First-principles data

Task: estimate the RPBE//r2SCAN+rVV10 result for the reaction BH3(g) + Cl* → BH2* + HCl(g) (exchange with a surface group; the two bonds swap partners) at a surface Ge atom next to Si on Cl:Si(001)-2×1 (2.36 nm² cell) (remark: not checked against measurements).
Answer: energy barrier relative to the adsorbed reactants 1.97 eV, energy of the transition state with respect to the infinitely separated reactants 2.10 eV, back-reaction barrier from the surface-bound products 1.66 eV and overall ΔE‡ including the desorption step (greatest rise from any state to any that follows it) 2.10 eV

Q: What does rev-vdW-DF2//r2SCAN+rVV10 give for the reaction Y-O-H* + HfCl4 → Y-O-HfCl3* + HCl (next cycle's ligand exchange; following O-H* + YCp3 → O-Y(C5H5)2* + CpH and then O-Y(C5H5)2* + H2O → O-Y(C5H5)(OH)* + CpH and then O-Y(C5H5)(OH)* + H2O → O-Y(OH)2* + CpH; the grafted Y is bonded to three O and one OH of the surface) on alpha-cristobalite SiO2 (101) surface, single silanol coverage 4.9 /nm² (1.63 nm² cell) (remark: r2SCAN+rVV10 missed its lab check on barriers; a surface group had already gained or lost an atom, unlike in the equation; no saddle was found; the starting fragment isn't quite the equation's)?
A: The activation barrier relative to the adsorbed state is 1.72 eV.